Crystal & Space group & System & Method & Remark & Effective formation energy at 300 °C in the stoichiometric crystal [eV] & Apparent defect formation energy at 300 °C, 0.2 at.% excess Mo [eV] & Apparent defect formation energy at 300 °C, 0.2 at.% excess Si [eV] \\
\hline
MoSi2 & I4/mmm & interstitial Si, in an open site, not as a dumbbell, lowest such form found & r2SCAN + dilute-defect thermodynamics & not checked against measurements; may not be converged with the cell's size & 5.07 & 6.84 & 3.87 \\